r²SCAN+rVV10 gives the (0001) face of BiMg₂N (space group R3̄m, #166) a surface energy per unit area of 0.9 J/m2.
r²SCAN+rVV10 predicts that the (112̄0) face of MgCsBr₃ (space group P6₃/mmc, #194) has a surface energy per unit area of 0.2 J/m2.
r²SCAN predicts that the (112̄2) face of Al₃Zr₅N (space group P6₃/mcm, #193) has a surface energy per unit area of 1.8 J/m2.
r²SCAN predicts that the (1 1 2) face of Mo₂W₂V₇ (space group C2/m, #12) has a surface energy per unit area of 2.9 J/m2.
r²SCAN gives the (100) surface of SrGe2 (space group Pnma) a surface energy per unit area of 0.5 J/m2.
r²SCAN gives the (112̄2) face of SnRhZr (space group P6̄2c, #190) a surface energy per unit area of 1.4 J/m2.
r²SCAN predicts that the (1 0 0) face of La₂BaO₄ (space group Pnma, #62) has a surface energy per unit area of 0.8 J/m2.
GGA-PBEsol predicts that the (1 1 1) face of PtYSb (space group F4̄3m, #216) (remark: may be polar) has a surface energy per unit area of 1.5 J/m2.
r²SCAN predicts that the (101̄7) face of Ba₅OS₄ (space group R3̄m, #166) has a surface energy per unit area of 0.4 J/m2.
r²SCAN predicts that the (2 1 1) face of Ga₅ZnTi₄ (space group P4/m, #83) has a surface energy per unit area of 1.6 J/m2.
r²SCAN predicts that the (010) surface of Rh2CuZn3 (space group Cmmm) has a surface energy per unit area of 1.7 J/m2.
r²SCAN gives the (213̄1) face of TiSc₃O₆ (space group R3̄, #148) (remark: may be polar) a surface energy per unit area of 1.4 J/m2.